Computed values

Task: estimate the HSE06+SOC result for IrGeP [Pmn21].
Answer: undoped conductivity over relaxation time (300 K) 0.00022 ×10¹⁸ per Ω m s, undoped conductivity over relaxation time (600 K) 0.055 ×10¹⁸ per Ω m s and undoped conductivity over relaxation time (900 K) 0.53 ×10¹⁸ per Ω m s

Q: What does PBEsol+U give for CaRuO3 [P6_322, No. 182]?
A: The electronic permittivity is 7.75, the ionic permittivity is 6.45, the refractive index is 2.78, the birefringence is 1.731, the reflectance below the gap is 0.222 and the electronic polarisability is 11.0 Å³ per formula unit.

Q: What does r2SCAN and HSE06 give for CsPd2F5 [Imma, No. 74]?
A: The static permittivity is 6.0.

Task: estimate the r2SCAN+rVV10 result for HfSnS4 [P2/m, No. 10] (at 600 K).
Answer: median speed (heat carriers along the worst direction) 1.3 km/s and median lifetime (heat carriers along the worst direction) 23 ps

Task: estimate the HSE06+SOC result for PbS3 [P2_1/m, No. 11].
Answer: undoped Seebeck coefficient (third, 300 K) -416 μV/K, undoped Seebeck coefficient (third, 600 K) -70 μV/K and undoped Seebeck coefficient (third, 900 K) 78 μV/K

Task: estimate the r2SCAN+SOC result for holes in AgBSe2 [P-1] (remark: The undoped crystal's own electrons and holes change the coefficient by 10 μV/K or more up to 10¹⁸ per cm³ at 900 K, and the second set's often at heavier doping and lower temperature too. Those values hang on the gap, and on giving electrons and holes the same relaxation time. r2SCAN usually makes a gap too narrow. HSE06 gives these bands a gap of 1.67 eV).
Answer: highest power factor over relaxation time (300 K) 8.0 ×10¹⁰ W/(m K² s), highest power factor over relaxation time (600 K) 22 ×10¹⁰ W/(m K² s) and highest power factor over relaxation time (900 K) 35 ×10¹⁰ W/(m K² s)

Task: estimate the r2SCAN result for Ag2CdSiSeS3 [Cm, No. 8].
Answer: volume 23.0 Å³ per atom

Task: estimate the r2SCAN+SOC result for mobile electrons in anti-Ruddlesden-Popper Ca4P2O.
Answer: highest power factor over relaxation time (300 K) 2.9 ×10¹⁰ W/(m K² s), highest power factor over relaxation time (600 K) 7.9 ×10¹⁰ W/(m K² s) and highest power factor over relaxation time (900 K) 14 ×10¹⁰ W/(m K² s)

Task: estimate the r2SCAN+rVV10 result for K6MnTe4 [P6_3mc, No. 186] (at 300 K).
Answer: frequency below which heat is carried in 100 nm grains (50%) 28 cm-1 and frequency below which heat is carried in 100 nm grains (90%) 72 cm-1

Q: What does r2SCAN+SOC give for mobile electrons in langasite-type Ca3Ga3TaSi2O14?
A: The Seebeck coefficient at 600 K (doping 1e+18 per cm³) is -611 μV/K, the Seebeck coefficient at 600 K (doping 1e+19 per cm³) is -414 μV/K, the Seebeck coefficient at 600 K (doping 1e+20 per cm³) is -228 μV/K and the Seebeck coefficient at 600 K (doping 1e+21 per cm³) is -80 μV/K.

Q: What does r2SCAN+rVV10 give for Ca2Ga2O2Se3 [P-3m1, No. 164]?
A: The mean phonon frequency (Ca) is 201 cm-1, the mean phonon frequency (Ga) is 194 cm-1, the mean phonon frequency (O) is 385 cm-1 and the mean phonon frequency (Se) is 152 cm-1.

Q: What does r2SCAN+U give for GaMoO4 [I4_1md, No. 109]?
A: The mean on site force constant (Ga) is 259 N/m, the mean on site force constant (Mo) is 510 N/m and the mean on site force constant (O) is 241 N/m.